Simulation summary

Task: estimate the r²SCAN+rVV10 on rev-vdW-DF2 geometries result for an ordered monolayer of the carboxylic acid C8H8O2 (R-COOH → RCOO* + ½ H2, R = benzyl) on clean Al(111) (remark: this kind of calculation missed its lab check).
Answer: most stable coverage by energy per molecule (among 3.63, 4.15 and 4.84) 3.63 molecules/nm²

Q: What does rev-vdW-DF2 give for the reaction HCOOH* → HCO* + OH* on Ir(111) precovered with 1.9 hfac per nm² (1.61 nm² cell, hfac: hexafluoroacetylacetonate) (remark: this method missed its lab check on clean surfaces' barriers; the layer rearranges into a higher form than its reference, and a lower one may exist)?
A: The transition-state energy relative to the separately adsorbed products is 0.36 eV.

Q: What does HSE give for TaIr (Pmma, orthorhombic) (remark: not checked against measurements; the lattice has imaginary phonons at 295 K in one or more functionals)?
A: The spin-summed Fermi surface area is 33.7 Å⁻², the average carrier speed at the Fermi level is 6.09 ×10⁵ m/s and the Fermi-level DOS per atom is 0.606 states/(eV atom).

Task: estimate the r²SCAN-D4/SMD//B3LYP-D4 with no outer waters result for the aqueous conversion of [Ca(C6H6O7)(H2O)5] (dodecahedral, singlet, ligand bound by 1 alcohol OH and 2 carboxyl O, protonated at carboxyl O and coordinated alcohol O) to [Ca(C6H6O7)(H2O)6] (capped trigonal prismatic, singlet, ligand bound by 1 carboxyl O, protonated at alcohol O and carboxyl O) (balanced by liquid water; ligand, in any protonation state: citrate) (remark: not checked against measurements).
Answer: standard Gibbs energy change (ΔG°, 25 °C) 10.0 kJ mol⁻¹

Task: estimate the ωB97M-V/SMD//B3LYP-D4 result for the process HF + SiF$_3$(SiH$_2$OH) → SiF$_4$ + SiH$_3$(OH) in the aqueous phase (un-ionized molecules at 1 M in pure water, without explicit solvation) (remark: checked against only a few measurements; the continuum hydrates HF too weakly).
Answer: Gibbs free energy of reaction at 25 °C -141.5 kJ mol⁻¹ and electronic energy difference ΔE$_{el}$ (products minus reactants) -134.5 kJ mol⁻¹

Q: What does r²SCAN+rVV10//rev-vdW-DF2 give for the reaction SiFI* → SiI* + F* on Co/Si-terminated CoSi2(110) (remark: not checked against measurements)?
A: The energy change of the surface reaction, each species adsorbed on its own is -0.25 eV.

Q: What does HSE give for an O atom (bonded to 2 Si at 1.63 to 1.66 Å with an angle of 118°; 5.2 Å from the defect's centre; 1.2 Å into the amorphous SiO2 from the interface) at an O vacancy (charge 0; 2.5 Å into the monoclinic HfO2 from the interface) in a stack of layer of (001)-oriented m-HfO$_2$ with an amorphous SiO$_2$ underlayer (remark: one small model of the interface)?
A: The IAO partial charge on O in the ground state is -0.93 e.

Task: estimate the B3LYP-D4/C-PCM result for first TS, Si-Si hydrolysis of SiH$_2$(SiH$_3$)-SiH$_3$ (Si cluster) by H₂O, aq. (6 further explicit waters, in pure water, direct path with no adduct; at this point: Si-O forms, Si-Si breaks and 2 H transfers).
Answer: r(Si–Si_leaving) 2.836 Å, abs(ν$_{imag}$) 79 cm-1, bond-forming Si–O distance 1.752 Å and attack angle relative to the bond to the leaving group 175 degrees

Task: estimate the HSE06 on r²SCAN geometries result for an In atom (bonded to 5 O; 3.65 Å from the defect) at an O vacancy (charge 0; the missing O was bonded to 2 In, 1 Ga and 1 Zn; nearest metals In at 1.4 Å, Ga at 1.7 Å, In at 2.5 Å, Zn at 2.6 Å and In at 3.5 Å) in a-In–Ga–Zn–O with cation ratio In:Ga:Zn = 10:1:1 (remark: such values missed their lab check, which had only other elements; a learned potential made the glass).
Answer: ¹¹⁵In nuclear quadrupole coupling constant (C_Q) 203 MHz

Q: What does ωB97X-D3(BJ) give for the MoO$_2$(OH)Br + H$_2$O → MoO$_2$(OH)$_2$ + HBr protolysis transition state in the gas phase (on the singlet potential energy surface)?
A: The breaking Mo–Br bond length is 3.03 Å, the breaking-bond Mo-Br MBO is 0.37, the breaking H–O bond length is 1.29 Å, the breaking-bond H-O MBO is 0.31, the r(Mo–O) for the bond being formed is 1.99 Å and the Mo–O Mayer bond order (forming bond) is 0.64.

Task: estimate the r²SCAN+rVV10 result for the reaction Al(CH3)3(g) + NH2* → NH(Al(CH3)2)* + CH4(g) (exchange with a surface group; the two bonds swap partners) at a surface In atom on otherwise uncovered (10-10) surface of InN (H adsorbed on a neighbouring N atom, 1.61 nm² slab cell) (remark: the surface rearranged as it relaxed).
Answer: Bader partial charge of the reacting nitrogen atom at the transition state -1.32 e, Bader partial charge of the reacting hydrogen atom at the transition state 0.32 e, Bader partial charge of the reacting aluminum atom at the transition state 2.42 e and Bader partial charge of the reacting carbon atom at the transition state -0.50 e

Task: estimate the r²SCAN+rVV10 result for planar-constrained layered-hexagonal AlN:As (As on 2.08% of anion sites) (fully relaxed Al$_{48}$N$_{47}$As supercell).
Answer: effective coordination of Al atoms 4.6, mean interatomic distance from Al to its bonded neighbors 1.949 Å, effective coordination of N atoms 4.6, mean interatomic distance from N to its bonded neighbors 1.947 Å, effective coordination of As atoms 5.0 and mean interatomic distance from As to its bonded neighbors 2.241 Å

Task: estimate the RPBE//rev-vdW-DF2 result for the reaction Ru(CH2CHCH2)2(cod)* → Ru(CH2CHCH2)2* + cod* on Ru(0001) precovered with 10.1 H per nm² (1.59 nm² cell, cod: 1,5-cyclooctadiene) (remark: the search may have missed a lower arrangement of the layer; DFT didn't follow the whole path).
Answer: saddle-point energy with respect to the gaseous reactant 2.61 eV

Task: estimate the r²SCAN+rVV10 result for the ligand transfer F* + In(CH3)3 → CH3* + InF(CH3)2, which hands CH3 to a top Zr atom (originally bonded to 6 F) on β-ZrF$_4$(-111) slab (1.80 nm² supercell) (remark: this method missed its lab check on barriers; a higher saddle may lie on the way; a lower path may exist; the barrier may be largely the molecule's release from another site; the saddle may be that of another motion).
Answer: energy of the transition state relative to the isolated reactants -0.33 eV, backward barrier from the adsorbed product state 0.75 eV and max_(i<j) (E$_j$ − E$_i$) along the reaction path, including desorption 2.20 eV

Q: What does r²SCAN+rVV10 give for the reaction H(g) → H(surface) on Ag(111) surface carrying 20.8 adsorbed hydrogen atoms per nm², with no termination before adsorption (0.86 nm² supercell) (remark: this method missed its lab check; a rebuilt layer, which a real surface needn't reach)?
A: The average reaction energy from zero to this coverage is -2.05 eV.

Q: What does r²SCAN give for an O atom (bonded to 4 In; to 3 In without the defect; 3.20 Å from the defect) at an O vacancy (charge +2; the missing O was bonded to 3 In and 1 Zn; nearest metals Zn at 1.8 Å, In at 2.5 Å, In at 2.7 Å, In at 2.7 Å and Zn at 3.0 Å) in amorphous In-Zn oxide (In:Zn = 1:1) (remark: not checked against measurements; a learned potential made the glass; includes a lasting rearrangement of the glass; without the cell's charged background, about 0.2 eV higher per unit of positive charge; with the core hole its sign may differ)?
A: The initial-state O 1s core-level shift (CLS) from the mean O binding energy in the defect-free film is 0.24 eV and the initial-state chemical shift of the O 1s XPS binding energy from the same atom's defect-free value is 0.48 eV.